Q: What does PBEsol give for Fe2Ru4InGa [P4/mmm]?
A: The mean density of states in a window of roughly ±0.4 eV centred on E_F is 0.930 states/eV per atom, the electron spin polarization in an energy window around E_F is 28.87 % and the maximum atom-resolved spin moment is 2.892 μ_B.

Task: estimate the HSE06 result for Y5Ir3 [Cc].
Answer: mean density of states in a window of roughly ±0.4 eV centred on E_F 0.547 states/eV per atom

Q: What does TM give for Sc3Pd2Cu [P4/mmm]?
A: The mean density of states in a window of roughly ±0.2 eV centred on E_F is 0.669 states/eV per atom.

Task: estimate the r²SCAN result for the (100) surface of Au8Ag3 [C2/m] (film 4.4 angstroms in thickness).
Answer: mean nearest-neighbour distance 2.789 Å, slab thickness between the outermost nuclei 3.522 Å and shortest interatomic distance 2.767 Å

Q: What does SOGGA give for a thin film exposing the (110) face of Cr4Al (film thickness ~9 Å, {310}-oriented with respect to the parent cubic axes)?
A: The workfunction is 3.87 eV.

Task: estimate the HSE12s result for the (010) surface of FeGaGe [Fddd] (film 6.4 angstroms in thickness).
Answer: net magnetization 0.91 μ_B/atom

Task: estimate the PBEsol result for Mg-site Al in BaMg2Si2 [I4/mmm] (1 out of 10).
Answer: substitutional energy 0.17 eV

Task: estimate the HSE06 result for the (010) surface of CsClF2 [C2/m] (12.1 Å film).
Answer: E_vac − E_CBM 1.73 eV

Task: estimate the r²SCAN result for a neutral H interstitial in NbWMo2C2 [P21] (24-atom cell, from the pure elements).
Answer: formation enthalpy 0.15 eV

Task: estimate the HSE06 result for SrY2O4 [Fd-3m].
Answer: ΔH_f -3.51 eV/atom

Task: estimate the PBEsol result for Li substituting for Zn (site 1 of 3) in MgZnSSe [Cm] (1 in 9).
Answer: substitutional energy 0.42 eV

Task: estimate the mBEEF result for S substituting for Cl (2-fold site) in KMnCl3 [I4/mcm] (1 in 24) (remark: doubtful: it includes the strain energy of another functional's geometry).
Answer: substitutional energy 2.91 eV

Q: What does r²SCAN give for the neutral Y self-interstitial in Y4AlS3 [Cmmm] (simulation box of 32 atoms)?
A: The mean density of states in a window of roughly ±0.4 eV centred on E_F is 0.394 states/eV per atom.

Q: What does r²SCAN give for the (010) surface of PbBiO2F [P2_1/m] (film 7.7 angstroms in thickness)?
A: The surface formation energy is 0.30 J m-2.

Q: What does r²SCAN give for a neutral Ca monovacancy (9-fold site) in Ca5Cu2In [Fmmm] (simulation box of 32 atoms)?
A: The mean density of states in a window of roughly ±0.4 eV centred on E_F is 0.615 states/eV per atom.

Q: What does r2SCAN+SOC give for a neutral Sn vacancy in Rh2PtSn [P4/mmm] (32-atom cell, from the pure elements)?
A: The formation enthalpy is 3.44 eV.

Q: What does LDA give for the (101) surface of scheelite ZrGeO4 (film 8.8 angstroms in thickness)?
A: The E_vac − E_CBM is 2.99 eV.

Q: What does LDA give for the (110) surface of LiTaCoAl [F-43m] (film 4.2 angstroms in thickness)?
A: The workfunction is 3.43 eV.

Q: What does PBEsol give for Ba substituting for K (site 1 of 2) in Cs3RbK2Sb2 [P3m1] (1 in 8)?
A: The substitutional energy is -0.37 eV.

Q: What does PET-OMat-S (machine-learned potential) give for Mn6SiGe3 [R3m]?
A: The ΔH_f is -0.18 eV/atom.

Task: estimate the PBEsol result for the (001) surface of NaMnSi2O6 pyroxene (film 10.4 angstroms in thickness).
Answer: workfunction 6.17 eV

Q: What does r2SCAN+rVV10 give for Te-site As (site 3 of 3) in a sheet of ScSb5Se6Te3 (1 out of 9) (remark: doubtful)?
A: The workfunction is 5.03 eV.

Task: estimate the LDA result for Se-site Br (site 2 of 3) in Pb6Se5Te [Pmmm] (1 out of 20) (remark: doubtful: it includes the strain energy of another functional's geometry).
Answer: substitutional energy -0.75 eV

Q: What does PBEsol give for Sr4Au4BiSb [P4/m]?
A: The longitudinal sound speed in the polycrystalline material is 2.879 km/s, the transverse sound velocity v_t of the polycrystalline aggregate is 1.415 km/s and the θ_D from elastic constants is 157.3 K.